Calculated properties

Formula, Space group, Theory, Room-temperature resistivity [micro-ohm cm]
tetragonal Co2Pt3, I4/mmm, PBEsol, 4.3
cubic Li3Pb, Fm-3m, r2SCAN, 15.0
C15 LaIr2, -, r2SCAN, 54.0
B2 rhodium aluminide, -, r2SCAN, 4.2